Computed values

formula & symmetry & case & method & remark & electron affinity [eV] \\
\hline
(010) orthorhombic thallium triiodide surface & Pnma, No. 62 & 12.4 Å film & r2SCAN meta-GGA & - & 4.45 \\
(010) orthorhombic AgSbSe surface & Pnma, No. 62 & 6.4 Å film & MS-B86bl & - & 3.98 \\
(110) tetragonal BaGeAs2 surface & I-42d, No. 122 & 13.2 Å film & HSE06 hybrid DFT & - & 2.91 \\
(001) orthorhombic LuAP surface & Pnma, No. 62 & 10.2 Å film & r2SCAN meta-GGA & - & 2.44 \\
(11-20) trigonal Al4N2PAs surface & P3m1, No. 156 & 7.0 Å film & HLE17 & - & 4.18 \\
monoclinic SiSSe & P2_1/c, No. 14 & atomically thin sheet, 3 layers & mTASK & doubtful: the cell may not be fully relaxed & 2.21 \\
NaBeP & P4/nmm & (100) surface, 5.6 Å film & vdW-DF3-opt1 & - & 3.14 \\
(100) tetragonal Ag2HgGeSe4 surface & I-42m, No. 121 & 11.8 Å film & r2SCAN meta-GGA & - & 5.10 \\
MoSeTe & - & Bi_Te in a sheet, 1 in 12 & r2SCAN meta-GGA & - & 4.85 \\
(11-20) trigonal MgPb2S2Se surface & P3m1, No. 156 & 10.1 Å film & DFT (PBEsol) & - & 3.79 \\
Hf3S2SeTe3 & - & atomically thin sheet & DFT-LDA & doubtful & 4.95 \\
CoC4N2H4Cl2 & - & neutral C_Cl in a sheet, 26-atom cell & DFT (PBEsol) & doubtful & 3.94 \\
Na2BaSiSe4 & I-42m & (100) surface, 7.4 Å film & AM05 & - & 2.93 \\
Ca2PbBr6 & - & neutral Pb_Ca in a sheet, 27-atom cell & DFT (PBEsol) & - & 3.52 \\
(11-20) 2H delafossite YCuO2 surface & - & 5.3 Å film & HSE06 hybrid DFT & - & 1.53 \\
(010) monoclinic SrInClBr2 surface & P2_1/m, No. 11 & 11.8 Å film & DFT (PBEsol) & - & 2.45 \\